- lutetium-doped GaN, hexagonal BN-like polymorph with planarity enforced, 16.7% cation-site doping, clamped to the wurtzite phase's (0001) plane at -1% biaxial strain, one quasi-random Ga40Lu8N48 cell: DFT (PBEsol) (remark: not checked against measurements) ΔE vs. wurtzite film 481.0 meV per formula unit
- scandium-doped GaN, hexagonal BN-like polymorph with planarity enforced, 16.7% cation-site doping, clamped to the wurtzite phase's (0001) plane at +3% biaxial strain, one quasi-random Ga40Sc8N48 cell: DFT (PBEsol) (remark: not checked against measurements) ΔE vs. wurtzite film 281.4 meV per formula unit
- layered hexagonal (held flat) AlN with Sc on 25% of the cation sites, clamped to the wurtzite phase's (0001) plane at 0% biaxial strain, one quasi-random Al36Sc12N48 cell: DFT (r2SCAN) (remark: not checked against measurements) ΔE vs. wurtzite film 291.5 meV per formula unit
- yttrium-doped Al₀.₇₅Sc₀.₂₅N, hexagonal BN-like polymorph with planarity enforced, 16.7% cation-site doping, clamped to the wurtzite phase's (0001) plane at -3% biaxial strain, one quasi-random Al28Sc12Y8N48 cell: DFT (r2SCAN) (remark: not checked against measurements) ΔE vs. wurtzite film 433.3 meV per formula unit
- layered hexagonal (held flat) AlN with B on 16.7% of the cation sites, clamped to the wurtzite phase's (0001) plane at +1% biaxial strain, one quasi-random Al40B8N48 cell: r²SCAN+rVV10 (remark: not checked against measurements) ΔE vs. wurtzite film 326.9 meV per formula unit
- scandium-doped AlN, hexagonal BN-like polymorph with planarity enforced, 16.7% cation-site doping, clamped to the wurtzite phase's (0001) plane at -2% biaxial strain, one quasi-random Al40Sc8N48 cell: DFT (r2SCAN) (remark: not checked against measurements) ΔE vs. wurtzite film 497.4 meV per formula unit
- scandium-doped GaN, hexagonal BN-like polymorph with planarity enforced, 41.7% cation-site doping, clamped to the wurtzite phase's (0001) plane at +1% biaxial strain, one quasi-random Ga28Sc20N48 cell: r²SCAN+rVV10 (remark: not checked against measurements) ΔE vs. wurtzite film 203.7 meV per formula unit
- gallium-doped Al₀.₇₅Sc₀.₂₅N, hexagonal BN-like polymorph with planarity enforced, 8.33% cation-site doping, clamped to the wurtzite phase's (0001) plane at +3% biaxial strain, one quasi-random Al32Sc12Ga4N48 cell: r²SCAN+rVV10 (remark: not checked against measurements) ΔE vs. wurtzite film 126.2 meV per formula unit